DFT results

transition-state theory on rev-vdW-DF2//r2SCAN+rVV10 gives the reaction [C4H9S]* + Hf(NMe2)4 → NMe2* + [C4H9S]Hf(NMe2)3* (Hf(NMe2)4 = tetrakis(dimethylamido)hafnium) at a full inhibitor layer of butanethiol (bound by BuSH → C4H9S* + ½ H2; 5.9 per nm²) on clean Cu(100) surface (1.01 nm² supercell, gas pressure 10 Pa) (remark: not checked against measurements; a higher saddle may lie on the way; a surface atom is drawn up, over an unknown barrier; an inhibitor lifts off the surface, over an unknown barrier; from a constrained structure, not a true saddle; includes a rearrangement of the surface; the top may be a constrained point on the way into the layer; with estimated vibrations) an Arrhenius Ea of the reaction from the adsorbed state at 250 °C of 2.53 eV, a log10[k(250 °C)/s⁻¹] for the adsorbed precursor state reacting of -14.5 and a log10 of forward reaction events per site per second at 250 °C, disregarding the reverse reaction of -24.7.

transition-state theory on optB88-vdW//r2SCAN+rVV10 gives the reaction O-H* + Ru(EtCp)2 → O-Ru(EtCp)* + EtCpH (Ru(EtCp)2 = bis(ethylcyclopentadienyl)ruthenium) at a full inhibitor layer of aniline (bound by aniline + OH* → C6H6N* + H2O; 4.6 per nm²), less one molecule per cell, on hydroxylated monoclinic HfO2(-111) surface with 2.3 terminal and 2.3 bridging OH groups per nm² (1.31 nm² supercell, gas pressure 10 Pa) (remark: not checked against measurements; from a constrained structure, not a true saddle; with estimated vibrations) an Arrhenius Ea of the reaction from the adsorbed state at 250 °C of 6.31 eV, a log10[k(250 °C)/s⁻¹] for the adsorbed precursor state reacting of -47.7 and a lg of the reactive collision probability at the surface at 250 °C of -57.1.

transition-state theory on HSE06-D3(BJ)//r2SCAN+rVV10 predicts that the reaction O-H* + Ru(EtCp)2 → O-Ru(EtCp)* + EtCpH (Ru(EtCp)2 = bis(ethylcyclopentadienyl)ruthenium) at a full inhibitor layer of benzotriazole (bound by benzotriazole + OH* → C6H4N3* + H2O; 2.1 per nm²), less one molecule per cell, on amorphous SiO2 with 4.1 OH per nm² (1.45 nm² cell, gas at 10 Pa) (remark: not checked against measurements; one patch of a glass that a learned potential made; the reference layer relaxed to a lower form; the slab has a lower form; with estimated vibrations) has a 250 °C desorption rate constant of the gaseous product, as log10(k/s⁻¹) of 6.3 and a lg of the reactive collision probability at the surface at 250 °C of -15.3.

r2SCAN+rVV10 gives the reaction O-H* + Mo(NMe2)4 → O-Mo(NMe2)3* + HNMe2 (Mo(NMe2)4 = tetrakis(dimethylamido)molybdenum) on disordered RuO2 layer on Ru(0001), with 3.8 OH per nm² (a model of ruthenium's native oxide) (1.57 nm² periodic slab model) (remark: this method missed its lab check on barriers; a lower path may exist; includes a change of the surface's moments; includes a rearrangement of the surface; one patch of a glass that a learned potential made) an activation barrier relative to the adsorbed state of 0.15 eV.

optB88-vdW//r2SCAN+rVV10 predicts that H2 adsorbed on amorphous MoO3 with 4.1 OH per nm² (a model of molybdenum's native oxide), carrying the product of O-H* + MoO2(acac)2 → O-MoO2(acac)* + Hacac (1.46 nm² cell) (remark: not checked against measurements; one patch of a glass that a learned potential made; the precursor's own reaction is doubtful) has an E_ads of the molecule (negative = bound) of -0.12 eV.

transition-state theory on r2SCAN+rVV10 predicts that tricarbonyl(2,3-dimethylbutadiene)ruthenium adsorbed on bare WC(0001), ending in W (0.88 nm² cell) (remark: not checked against measurements) has an Arrhenius activation energy Ea,des for desorption of the intact molecule, T = 250 °C of 5.61 eV, a log10 of the frequency factor for molecular desorption in s⁻¹ at 250 °C of 21.7, a log10(k_des/s⁻¹) for molecular desorption at 150 °C of -45.1, a log10(k_des/s⁻¹) for molecular desorption at 250 °C of -32.3, a log10(k_des/s⁻¹) for molecular desorption at 350 °C of -23.6 and a log10(k_des/s⁻¹) for molecular desorption at 450 °C of -17.4.

transition-state theory on rev-vdW-DF2//r2SCAN+rVV10 predicts that H2O adsorbed on a full inhibitor layer of pyridine (bound by pyridine → C5H4N* + ½ H2; 4.2 per nm²) on clean Pt(111) surface (1.67 nm² supercell, gas pressure 10 Pa) (remark: r2SCAN+rVV10 missed its lab check on layers' densities and losses) has a log₁₀ of the equilibrium fractional surface coverage of the undissociated molecule at 250 °C, reactions excluded of -8.4.

transition-state theory on ωB97M-V//r2SCAN+rVV10 predicts that tetrakis(dimethylamido)hafnium adsorbed on a full inhibitor layer of (dimethylamino)trimethylsilane (bound by SiMe3(NMe2) + H* → SiC3H9* + C2H7N; 3.4 per nm²), less one molecule per cell, on OH- and H-passivated Si(100)-(2×1) with one of each on every dimer and the OH groups lined up on a single side of the row (1.18 nm² supercell, gas pressure 10 Pa) (remark: not checked against measurements; with estimated vibrations) has a log₁₀ of the equilibrium fractional surface coverage of the undissociated molecule at 250 °C, reactions excluded of -7.1.

rev-vdW-DF2//r2SCAN+rVV10 predicts that HfI4 adsorbed on a full inhibitor layer of bis(dimethylamino)dimethylsilane (bound by SiMe2(NMe2)2 → SiC6H17N2* + ½ H2; 1.9 per nm²), less one molecule per cell, on clean Ru(0001) surface (1.57 nm² periodic slab model) (remark: not checked against measurements) has an E_ads of the molecule (negative = bound) of -3.76 eV.

r2SCAN+rVV10 predicts that H2 adsorbed on amorphous Ta2O5 with 4.7 OH per nm², carrying the product of O-H* + Ru(acac)3 → O-Ru(acac)2* + Hacac (1.27 nm² cell) (remark: one patch of a glass that a learned potential made; the slab has a lower form) has a Δμ per cell on adsorption (positive for positive end outward) of -0.05 e Å, a ZPE correction to E_ads of 0.17 eV and an entropy change on adsorption (harmonic approximation, 250 °C, 1 bar) of -119 J/(mol K).

optB88-vdW//r2SCAN+rVV10 predicts that the reaction MoCl5 → MoCl4* + Cl* on hydroxylated (0001) surface of hexagonal La2O3 with 10.0 OH groups per nm² (1.20 nm² periodic slab model) (remark: r2SCAN+rVV10 missed its lab check on barriers; a higher saddle may lie on the way; a lower path may exist; includes a rearrangement of the surface; other bonds change too; the slab has a lower form; the surface has many forms, and lower ones may exist) has an activation barrier relative to the adsorbed state of 0.31 eV.

optB88-vdW//r2SCAN+rVV10 predicts that bis(diethylamino)silane adsorbed on a full inhibitor layer of butanethiol (bound by BuSH → C4H9S* + ½ H2; 6.1 per nm²), less one molecule per cell, on bare W(110) (1.48 nm² cell) (remark: not checked against measurements; the reference layer relaxed to a lower form) has an E_ads of the molecule (negative = bound) of -0.86 eV.

transition-state theory on r2SCAN+rVV10 gives bis(1-dimethylamino-2-propoxo)nickel adsorbed on a-Si3N4 surface bearing 4.3 NH2 groups and 4.3 NH groups per nm² (2.33 nm² periodic slab model) (remark: not checked against measurements; a lower, reacted state exists; one patch of a glass that a learned potential made; the slab has a lower form) an Arrhenius activation energy Ea,des for desorption of the intact molecule, T = 250 °C of 1.08 eV, a log10 of the frequency factor for molecular desorption in s⁻¹ at 250 °C of 18.7, a log10(k_des/s⁻¹) for molecular desorption at 150 °C of 5.8, a log10(k_des/s⁻¹) for molecular desorption at 250 °C of 8.3, a log10(k_des/s⁻¹) for molecular desorption at 350 °C of 9.9 and a log10(k_des/s⁻¹) for molecular desorption at 450 °C of 11.1.

rev-vdW-DF2//r2SCAN+rVV10 gives the reaction [C3H5O]* + Ru(tmm)(CO)3 → [C3H5O]Ru(tmm)(CO)2* + CO (Ru(tmm)(CO)3 = tricarbonyl(trimethylenemethane)ruthenium) at a full inhibitor layer of acetone (bound by acetone → C3H5O* + ½ H2; 3.4 per nm²), less one molecule per cell, on clean (100)-oriented TiN surface (1.78 nm² periodic slab model) (remark: not checked against measurements) a transition-state energy referenced to the reactants at infinite separation of 0.75 eV, an activation barrier relative to the adsorbed state of 1.43 eV, a reaction energy from the separated reactants to the adsorbed products of 0.35 eV and a reaction energy between isolated reactants and isolated products of 0.62 eV.

r2SCAN+rVV10 predicts that the reaction MoO2Cl2 → MoO2Cl2* (in which the surface's Ge-Si bond parts) on Si0.5Ge0.5(100)-(2×1), with one H on each dimer atom (1.22 nm² cell) (remark: this method missed its lab check on barriers; a spin crossing wasn't calculated; one random arrangement of the alloy) has an activation barrier relative to the adsorbed state of 0.95 eV and a transition-state energy referenced to the reactants at infinite separation of 0.49 eV.

transition-state theory on r2SCAN+rVV10 gives the reaction EtOH → OEt* + H* (by O-H scission, on the surface's metal atoms; EtOH = ethanol) on clean distorted cubic-phase TaN(100) (1.54 nm² supercell, gas pressure 10 Pa) (remark: this method missed its lab check on sticking probabilities; a structure isn't fully relaxed; the ideal slab's distortion is peculiar to this cell) a log10 of the site-normalised net rate (s⁻¹) at 150 °C, parallel reactions not considered of 4.5, a log10 of the site-normalised net rate (s⁻¹) at 250 °C, parallel reactions not considered of 4.5, a log10 of the site-normalised net rate (s⁻¹) at 350 °C, parallel reactions not considered of 4.4 and a log10 of the site-normalised net rate (s⁻¹) at 450 °C, parallel reactions not considered of 4.1.